Computed values

With r2SCAN+rVV10//rev-vdW-DF2, we obtain for SiHCl3 adsorbed on Si-terminated tetragonal MoSi2(112) precovered with 19.4 Mo per nm² (1.24 nm² cell) (remark: the same calculation in rev-vdW-DF2 missed its lab check on clean surfaces; an adsorbed state may be short-lived; it may split as it lands; it binds differently on the clean surface) an adsorption energy relative to that on the clean surface (positive = destabilized) of -0.87 eV.
Calculations on the reaction MoO2(acac)2* → MoO2(CH3C(O)CC(CH3)O)(acac)* + H* on Mo(110) precovered with 9.1 CO per nm² (1.75 nm² cell, acac: acetylacetonate) with rev-vdW-DF2 yield a C-H bond length in the transition state (breaking bond) of 1.64 Å, an imaginary frequency of the transition state (magnitude, rigid slab) of 878 cm-1, a q_Bader(ads) at the TS of -1.99 e and a zero-point energy correction to the forward activation energy of -0.21 eV.
Calculations on a Si atom (in Cl2Si; bonded to 2 Cl, and to C and Si of the surface) of reacted SiCl2 (turned into CH3Cl2Si (with CH3 from the slab, on Si)) on (101) surface of α-cristobalite SiO₂ bearing 2.4 trimethylsiloxy and 2.4 OH groups per square nanometer (coverage 0.61 per nm²) with r2SCAN+rVV10 (remark: one of several forms of this termination; other products may be lower) yield a minimum Si–Cl bond length of 2.07 Å, a longest Si–Cl bond of 2.08 Å, an adsorbate–surface Si–C bond length of 1.86 Å, a bond length from adsorbate Si to surface Si of 2.37 Å and a height above the topmost non-hydrogen atom of the adsorbate-free surface of -0.9 Å.
With r2SCAN+rVV10//rev-vdW-DF2, we obtain for AlI₃ on Al/Sc-terminated Al₃Sc(111) at an initial Al adatom coverage of 16.4 × 10¹⁴ cm⁻² (1.16 nm² cell) (remark: the same calculation in rev-vdW-DF2 missed its lab check on clean surfaces; the surface itself rearranges; the layer rearranges into a lower form than its reference; an adsorbed state may be short-lived) an E_ads (negative if bound) of -2.25 eV and an adsorption energy relative to that on the clean surface (positive = destabilized) of 0.28 eV.
With ωB97X-D3(BJ), we obtain for gaseous Co(MeCp)(chd)⁻ (doublet, anion of: (1,3-cyclohexadiene)(methylcyclopentadienyl)cobalt) a distance from the Co centre to the nearest ligand C atom of 1.996 Å, a largest Co–C separation between centre and ligand of 2.261 Å and a MeCp-Co-chd angle of 175 degrees.
With r2SCAN on r2SCAN+rVV10 geometries, we obtain for the reaction Hf-O + H2O → Hf-OH + H-O of one molecule with one Hf-O bond in La₂Hf₂O₇ in non-crystalline form (lowest found in a search over such bonds) (remark: the same calculation in r2SCAN+rVV10 missed its lab check on reaction energies; a learned potential made the glass; the search is unsure in glasses with a metal; may be too high, as the bonds picked for it gave no value; the attacked bond doesn't fully break; the energy may include a settling of the glass) an energy of the product minus that of the free molecule plus the empty glass of -0.34 eV.
With hybrid DFT (HSE06), we obtain for Pt on Al's site in YAl3N4 in Cm (an ordered alloy, on the 2a site with 4 N neighbours at a mean 1.95 Å) a maximum stable charge state, q_max of 3 e and a lowest stable net charge of -3 e.
With ωB97M-V/C-PCM//B3LYP-D4, we obtain for HF attack on a GeH(SiH₃)₂-OH cluster representing SiGe with Ge–O bond rupture in aqueous medium (3 further explicit waters, etchant at 1 mol/L, an alternative to the lowest path found, direct path with no adduct) (remark: this method missed its lab check) a Gibbs free energy of activation ΔG‡ at 25 °C for the greatest climb from the reactants or any previously reached minimum of 71.2 kJ/mol.
Calculations on a Zn atom (bonded to 4 O; 3.91 Å from the defect) at an O vacancy holding one H (charge +1; as H on metal; the missing O was bonded to 2 In and 1 Ga; nearest metals Ga at 1.9 Å, In at 2.3 Å, In at 2.3 Å, Zn at 3.0 Å and In at 3.7 Å) in amorphous 1:2:1 indium-gallium-zinc oxide with DFT (r2SCAN) (remark: not checked against measurements; a learned potential made the glass; without the cell's charged background, about 0.2 eV higher per unit of positive charge; with the core hole its sign may differ) yield a Zn 1s binding energy shift in the initial-state approximation, relative to the Zn mean in the pristine film of -0.17 eV and an initial-state Zn 1s core-level shift (CLS) from the same atom's binding energy in the pristine structure of -0.04 eV.
Calculations on F on N's site with added H near the interface of Si3N4 on the polar faces of GaN (3.2 Å into the GaN from interface 1, the Ga face, (0001), of GaN against Si3N4) with hybrid DFT (HSE06) (remark: one site in one model; its depth differs with its charge; this method missed its lab check) yield an isotropic HFCC (69Ga) of the atom with the largest spin population, charge state +2 of 2140.3 MHz.
Calculations on the Si_2O≡Si• dangling bond with added OH, near the SiO₂/Si(001) interface (1.3 Å into the Si from interface 1) with DFT (r2SCAN) (remark: one site in one model; the site was built around H, so may be tight; a lower structure may be missing; its depth differs with its charge; not checked against measurements) yield a passivation ΔE referenced to molecular O₂ and H₂, midgap Fermi level of Si, negative if exothermic of -4.80 eV and a ΔE_pass (from H₂O, 1/2 H₂ released, E_F at Si midgap, negative if exothermic) of -2.31 eV.
Calculations on gaseous Li(OH) (name: hydroxolithium) with binary-encounter-Bethe (BEB) theory on G0W0 levels//ωB97X-D3(BJ) (remark: not checked against measurements) yield a k_iz (Maxwellian, T_e = 2 eV) of 3e-16 m³/s, a k_iz (Maxwellian, T_e = 3 eV) of 1.8e-15 m³/s, a k_iz (Maxwellian, T_e = 5 eV) of 9.3e-15 m³/s and a k_iz (Maxwellian, T_e = 10 eV) of 3.9e-14 m³/s.